Task: estimate the MS1 result for the (10-10) surface of ScRuIn (P-62m) (17.5 Å film) (remark: doubtful: it includes the strain energy of another functional's geometry).
Answer: specific surface energy 1.5 J/m²

Task: estimate the BEEF-vdW result for the (010) surface of TaCo6Al5 (Cmmm) (18.3 Å film) (remark: doubtful: it includes the strain energy of another functional's geometry).
Answer: specific surface energy 2.0 J/m²

Q: What does HSE06 give for the (010) surface of Ca2YAu2AgIn3 (Amm2) (13.5 Å film) (remark: doubtful: it includes the strain energy of another functional's geometry)?
A: The specific surface energy is 1.0 J/m².

Task: estimate the r2SCAN result for the (11-20) surface of Mg2CdZnO4 (P3m1) (8.3 Å film).
Answer: specific surface energy 1.1 J/m²

Q: What does PET-MAD-S 1.6 (machine-learned potential) give for the (100) surface of In2AlSb3 (Pmmn) (10.0 Å film)?
A: The specific surface energy is 0.3 J/m².

Q: What does HSE06 give for Y2Au2Bi (1 0 0) (P4/mbm) (11.8 Å thick layer) (remark: doubtful: it includes the strain energy of another functional's geometry)?
A: The specific surface energy is 1.1 J/m².

Q: What does r2SCAN+SOC give for Cd2Zn3S2Se3 (1 0 0) (Imm2) (8.0 Å thick layer) (remark: doubtful: it includes the strain energy of another functional's geometry)?
A: The specific surface energy is 0.4 J/m².

Task: estimate the r2SCAN result for the (11-20) surface of Y3N2 (R-3m) (6.9 Å film).
Answer: specific surface energy 1.4 J/m²

Q: What does PET-OMat-S (machine-learned potential) give for the (100) surface of MgBiS2Br (C2/m) (6.3 Å film)?
A: The specific surface energy is 0.4 J/m².

Task: estimate the optPBE-vdW result for TaVB4 (11-20) (P6/mmm) (6.1 Å thick layer) (remark: doubtful: it includes the strain energy of another functional's geometry).
Answer: specific surface energy 2.8 J/m²

Q: What does r2SCAN give for half-Heusler lithium zinc arsenide (1 1 0) (F-43m) (4.2 Å thick layer)?
A: The specific surface energy is 0.5 J/m².

Q: What does PET-OMat-S (machine-learned potential) give for BeAg2SnS4 (1 0 0) (I-42m) (10.5 Å thick layer)?
A: The specific surface energy is 0.6 J/m².

Task: estimate the r2SCAN+SOC result for Mo2PtC (10-10) (P-3m1) (7.5 Å thick layer).
Answer: specific surface energy 2.1 J/m²

Task: estimate the EAM (force field) result for Au3Cu (10-10) (R-3m) (8.2 Å thick layer).
Answer: specific surface energy 1.4 J/m²

Q: What does PET-OMAD-S (machine-learned potential) give for LaY2ScIn4 (10-10) (R-3m) (7.6 Å thick layer)?
A: The specific surface energy is 1.0 J/m².

Task: estimate the HSE12s result for V2CGe (11-20) (R3m) (5.9 Å thick layer) (remark: doubtful: it includes the strain energy of another functional's geometry).
Answer: specific surface energy 2.6 J/m²

Q: What does PET-OMat-S (machine-learned potential) give for Ru3Ir (11-20) (P-6m2) (4.0 Å thick layer)?
A: The specific surface energy is 3.1 J/m².

Task: estimate the HSE06 result for CaMg2Cu2 (1 0 0) (I4/mmm) (4.2 Å thick layer) (remark: doubtful: it includes the strain energy of another functional's geometry).
Answer: specific surface energy 0.8 J/m²

Q: What does HSE06 give for MnFe2Ni (1 0 0) (I4/mmm) (3.5 Å thick layer) (remark: doubtful: it includes the strain energy of another functional's geometry)?
A: The specific surface energy is 1.1 J/m².

Task: estimate the HSE06 result for Hf3C2 (11-20) (R-3m) (8.2 Å thick layer) (remark: doubtful: it includes the strain energy of another functional's geometry).
Answer: specific surface energy 3.0 J/m²

Task: estimate the r2SCAN result for Mo3Zn2N (0 0 1) (P4132) (10.1 Å thick layer).
Answer: specific surface energy 2.5 J/m²

Task: estimate the r2SCAN result for BeZnS2 (11-20) (Cm) (5.4 Å thick layer).
Answer: specific surface energy 0.6 J/m²

When V (bcc, Im-3m) is measured, the mean surface energy is 2.5 J/m².
Task: estimate the PBEsol result for vanadium metal (0 0 1) (Pm-3n) (11.2 Å thick layer).
Answer: specific surface energy 2.9 J/m²

Task: estimate the PBEsol result for the (11-20) surface of FeCo3Ni3 (R3m) (3.7 Å film).
Answer: specific surface energy 2.8 J/m²

Task: estimate the LDA result for Cd2CuP2O8 (0 0 1) (P-1) (6.5 Å thick layer) (remark: doubtful: it includes the strain energy of another functional's geometry).
Answer: specific surface energy 0.5 J/m²

Q: What does r2SCAN give for the (010) surface of Sr2Au3Ag (Cm) (9.4 Å film)?
A: The specific surface energy is 0.8 J/m².

Task: estimate the PBEsol result for K2HOBr (1 0 0) (P21/m) (12.6 Å thick layer).
Answer: specific surface energy 0.2 J/m²

Task: estimate the TM result for the (11-20) surface of TaWN (P3m1) (6.1 Å film) (remark: doubtful: it includes the strain energy of another functional's geometry).
Answer: specific surface energy 2.6 J/m²

Q: What does r2SCAN give for LiAuP2 (0 1 0) (C2/m) (8.0 Å thick layer)?
A: The specific surface energy is 0.8 J/m².

Q: What does PBEsol give for UCuGa (10-10) (P63/mmc) (7.9 Å thick layer)?
A: The specific surface energy is 1.7 J/m².

Task: estimate the PBEsol result for BaCoGe (1 0 1) (P4/nmm) (14.8 Å thick layer).
Answer: specific surface energy 0.8 J/m²

Q: What does HSE06 give for the (11-20) surface of ZnHfN2 (P3m1) (4.8 Å film)?
A: The specific surface energy is 1.8 J/m².